When LaPdCuAu [R3m] is calculated with DFT (r2SCAN), the La 5d orbital occupancy per atom is 2.1, the occupied La 5d band centre relative to E_F is -2.63 eV, the La 4f orbital occupancy per atom is 0.2, the occupied La 4f band centre relative to E_F is -2.45 eV, the Pd 4d orbital occupancy per atom is 9.4 and the occupied Pd 4d band centre relative to E_F is -2.99 eV.

When NbWB3 [Cmcm] is calculated with DFT (r2SCAN), the ratio of absorption cross-section to particle volume for a small sphere suspended in water at wavelengths of 400 to 700 nm is 16 μm²/μm³ and the ratio of absorption cross-section to particle volume for a small sphere suspended in water at wavelengths of 700 to 1350 nm is 2.8 μm²/μm³.

When CsAcZnSe3 [Cmcm] is calculated with r2SCAN+rVV10, the VBM-referenced center of mass of the occupied Ac 5f partial DOS is -2.10 eV, the Se 4p orbital occupancy per atom is 4.9 and the VBM-referenced center of mass of the occupied Se 4p partial DOS is -1.24 eV.

When Cs2(O2)Br [C2/m] is calculated with r2SCAN+rVV10, the electron effective mass along the b axis is 10 m₀.